Task: estimate the r²SCAN result for orthorhombic PbCd4Se5 (space group No. 44) (shear strain of +5.4% between the [100] and [010] directions).
Answer: theoretical energy band gap 1.6 eV

Q: What does mBJ give for SrZnOS (space group P63mc)?
A: The theoretical energy band gap is 4.2 eV.

Task: estimate the HSE06 result for cubic MgTiPtZn (space group No. 216).
Answer: lowest ω_opt(Γ) (< 0 if imaginary) 99.15 cm-1

Q: What does OFR2 give for orthorhombic Zn3Se2Te (space group No. 44)?
A: The electron effective mass m* is 0.11 m_0.